Simulation summary

We ran RPBE//rev-vdW-DF2 on the reaction NiCp(NO)* + H* → Ni(NO)* + CpH* on Al-terminated NiAl(100) (remark: this method puts whole depositions too far uphill; an adsorbate's ring lies on the surface, and has nearly left its metal) and found that its reaction energy at infinite separation of the adsorbed species is -0.73 eV.
When a single Pd adatom at a close-packed step of Cu(100) is calculated with transition-state theory on r2SCAN+rVV10 (remark: this method missed its lab check on barriers), the ledge-diffusion hop rate per path along the step bottom at 25 °C is 810000 s⁻¹, the ledge-diffusion hop rate per path along the step bottom at 100 °C is 1.7e+07 s⁻¹, the ledge-diffusion hop rate per path along the step bottom at 250 °C is 5.4e+08 s⁻¹ and the ledge-diffusion hop rate per path along the step bottom at 400 °C is 3.7e+09 s⁻¹.
When migration of the Fe interstitial in Ta2AlC (P63/mmc, #194) is calculated with r²SCAN (remark: not checked against measurements), the barrier to migration parallel to the (001) plane is 0.45 eV, the upper bound on the migration barrier for three-dimensional diffusion is 6.27 eV and the solution energy at the highest saddle point, relative to bulk Fe is 2.14 eV.
When interstitial hydrogen close to the interface of SiO2 with the (001) face of silicon (model 2) (0.1 Å into the Si from interface 1, bonded to 2 Si at charge +1, bonded to 1 Si at charge -1) is calculated with HSE (remark: one site in one model; a metastable level; includes a wider rearrangement of the stack; its rebonding leaves an atom further out short of a bond; its depth differs with its charge; this method missed its lab check; includes rebonding), the defect level for the vertical transition from charge +1 to 0, measured from the silicon valence band edge is 1.22 eV, the Franck-Condon shift in the final state of the +1 → 0 charge transition is 0.39 eV, the defect level for the vertical transition from charge 0 to +1, measured from the silicon valence band edge is -0.21 eV, the Franck-Condon shift in the final state of the 0 → +1 charge transition is 1.04 eV and the offset ΔQ of the potential energy minima in the configuration coordinate diagram, +1/0 is 14.6 amu^½ Å.
We ran r2SCAN+rVV10 on TiO2:Sc (rutile, 2 Sc_Ti + 1 V_O in 8 f.u.) (lowest arrangement found, (110) film clamped to the lattice of SnO2, space group Cm, the ideal rutile cell's axes a ≤ b) (remark: not checked against measurements; for one orientation of the dopants; the film keeps a shear from its dopants' order) and found that its lattice parameter along the a axis is 4.604 angstrom, its cell parameter along the b axis is 4.653 angstrom and its c lattice parameter is 3.203 angstrom.
When an O vacancy near the interface of amorphous La2O3 on amorphous SiO2 (3.3 Å into the amorphous SiO2 from interface 1, at a site bonded to 2 Si) is calculated with HSE (remark: one site in one model; this method missed its lab check), the ε(+2/0) − E_VBM, a-La2O3 is 0.70 eV, the depth of the (+2/0) defect level below the conduction band edge of amorphous La2O3 is 4.03 eV, the ε(+2/0) − E_VBM, a-SiO2 is 2.72 eV and the depth of the (+2/0) defect level below the conduction band edge of amorphous SiO2 is 4.76 eV.
When the aqueous conversion of [Pt(OH)4(H2O)2] and C2H5NO2 into [Pt(C2H4NO2)(OH)3(H2O)] with elimination of 2 H2O (ligand, in any protonation state: glycinate) is calculated with r2SCAN-D4/SMD//B3LYP-D4 with no outer waters (remark: not checked against measurements, and ωB97M-V/SMD's mean absolute error on binding constants is 9.3 log units), the log10 equilibrium constant (25 °C) is 16.2.
When the H3PO4-assisted aqueous hydrolysis of the Si-Si bond of Si(OH)F-Si on a cage edge, in a ten-atom silicon cluster model capped with H mimicking a (100) face (3 further explicit waters, etchant at 1 mol/L, associative path) is calculated with PBE0-D3(BJ)/SMD//B3LYP-D4 (remark: this method missed its lab check), the free energy of activation ΔG_act (25 °C, max. rise from reactants or any prior minimum) is 85.4 kJ/mol and the lg(k/s⁻¹) per bond from Eyring theory at 25 °C and c(etchant) = 1 mol/L is -2.2.